Computed values

[DFT-PBEsol] α-cristobalite SiO2(101) surface with 4.9 NH2/nm², band of the scissor of NH2 bonded to Si (one mode per cell) at the reacting site before the step N-H* + SiMe3(NMe2) → N-SiMe3* + HNMe2, simulation cell of 1.6 nm² (remark: not checked against measurements; one of several forms of this termination; rough, from few k-points): infrared band strength per cell, summed over the two in-plane axes = 5.3 km/mol
[DFT-PBEsol] otherwise hydrogen-terminated Si(110) surface, band of the As-H stretch of AsH2 bonded to Si (one mode per cell) at the reacting site after the step AsH3(g) → AsH2* + H* (at two bonded surface atoms (bare Si and bare Si)), simulation cell of 1.3 nm² (remark: not checked against measurements; the product may have lower forms): IR intensity per cell with the field normal to the surface = 0.1 km/mol